DFT (r2SCAN) gives the (001) surface of Zn4PSeSCl (space group Pmmn) an E_surf of 0.04 J/m². r²SCAN+rVV10 predicts that Ta4PdPb (space group P4/nmm) has a calculated density of 14.81 g/cc, a ΔE vs. competing phases of 109 meV/atom, an energy of cohesion of 6.79 eV atom⁻¹ and a N(E_F) of 0.72 per eV per atom. r²SCAN+rVV10 predicts that SrZnSb2 (space group Pnma) has a calculated density of 5.96 g/cc, a ΔE vs. competing phases of -13 meV/atom, an energy of cohesion of 3.00 eV atom⁻¹ and a N(E_F) of 0.05 per eV per atom. r²SCAN+U predicts that LiCuWO4 (space group R-3) has a magnetic moment of 0.00 μB/atom. DFT (r2SCAN) predicts that the (111) surface of NaTi2N3 (space group Cmc2_1) has an E_surf of 1.67 J/m². DFT (r2SCAN) predicts that the (001) surface of MoSb2Te (space group P-1) has an E_surf of 0.42 J/m². DFT (r2SCAN) predicts that the (310) surface of Hf2Ta4Rh5Ir2Sb7 (space group P1) (remark: may be polar) has an E_surf of 1.81 J/m². hybrid DFT (HSE06) gives PbBi3Ge5O14(AsO4) (space group P1) a calculated band gap of 3.16 eV. DFT (r2SCAN) predicts that Nb2N3 (space group Pnma) has a calculated density of 7.55 g/cc, a ΔE vs. competing phases of 74 meV/atom, an energy of cohesion of 6.51 eV atom⁻¹ and a N(E_F) of 0.37 per eV per atom. DFT (r2SCAN) predicts that the (11-2) surface of Pd13Si2 (space group P-1) has a vacuum work function of 5.05 eV. DFT (r2SCAN) predicts that Os4ZnAl6Si (space group C2) has a formation energy from the elements of -0.53 eV atom⁻¹. DFT (r2SCAN) predicts that the (130) surface of Au3Al8 (space group Cmmm) has an E_surf of 0.96 J/m². DFT (r2SCAN) predicts that Co3Au2Al4 (space group I4/mmm) has a bulk modulus K of 164 GPa. DFT (r2SCAN) predicts that H_i in CrTi2N3 (space group C2/m) has a binding energy of a single interstitial H atom of -2.40 eV, a volume change on inserting one H atom of 4.1 Å^3 and a change in the cell's net magnetic moment due to a single hydrogen interstitial of 0.95 Bohr magnetons. a learned potential, harmonic, on a structure that the potential relaxed and DFT didn't gives NaSrAlH2F4 (space group P321) a lowest Γ-point optical phonon frequency from a machine-learned potential (negative if imaginary) of -60 cm⁻¹, a highest zone-centre mode wavenumber from an ML force field neglecting LO/TO splitting of 1656 cm⁻¹, a lowest phonon frequency at cell-doubling wavevectors from a machine-learning potential (negative if imaginary) of -45 cm⁻¹, a most negative phonon frequency (MLIP, 0 if no imaginary modes) of -60 cm⁻¹ and a MLIP maximum phonon frequency of 1656 cm⁻¹. r²SCAN+rVV10 predicts that NiO2 (space group Pnnm) has a bulk modulus K of 248 GPa. DFT (r2SCAN) predicts that neutral V_O in ScIn(BO3)2 (space group R-3) has a total magnetic moment change ΔM upon vacancy formation of 0.00 Bohr magnetons. r²SCAN+D4 gives Sr3VSe5 (space group Pnma) a magnetic moment of 0.00 μB/atom. DFT (r2SCAN) gives TaNbHg (space group P4/nmm) an average volume per atom of 19.1 Å³/atom. DFT (r2SCAN) predicts that Ga5Al3GeO14 (space group Cm) has a calculated E_g (direct) of 3.65 eV. DFT (r2SCAN) gives W2Tc6ZnSi15 (space group I4mm) a calculated density of 7.64 g/cc, a ΔE vs. competing phases of 70 meV/atom, an energy of cohesion of 5.61 eV atom⁻¹ and a N(E_F) of 0.33 per eV per atom. LDA against the same mixture relaxed again gives HfCo2B2 (space group I4/mmm) (compare: mixture) a LDA energy relative to the mixture of competing phases of -127 meV/atom. DFT (r2SCAN) gives the (11-20) surface of LiCuZnTe2 (space group R3m) an ionization energy of 4.33 eV. r²SCAN+rVV10 predicts that LiScS2 (space group Pmmn) has a formation energy from the elements of -2.01 eV atom⁻¹. r²SCAN+rVV10 predicts that HgZn2Si8P2 (space group P-3m1) has a magnetic moment of 0.00 μB/atom. DFT (r2SCAN) gives Sm2HfN3 (space group P-3m1) (remark: 4f moments left out) a magnetic moment of 0.00 μB/atom. HSE06+D3 gives HgCdZn(SH)S2Cl (space group P21/m) a magnetic moment of 0.00 μB/atom. DFT (r2SCAN) gives YZrCN (space group P4/mmm) an average volume per atom of 13.8 Å³/atom. DFT (r2SCAN) gives Ti2NbC2 (space group C2/c) an average volume per atom of 12.5 Å³/atom. DFT (r2SCAN) predicts that Cs3Co2NbN4 (space group P-1) has a bulk modulus K of 40 GPa. DFT (r2SCAN) gives interstitial H in calcite-type ScBO3 (space group R-3c) a binding energy of a single interstitial H atom of -2.94 eV, a volume change on inserting one H atom of 2.3 Å^3 and a change in the cell's net magnetic moment due to a single hydrogen interstitial of 1 Bohr magnetons. HSE06+D3 gives Y3MgNi2Bi4 (space group R3m) a formation energy from the elements of -0.81 eV atom⁻¹.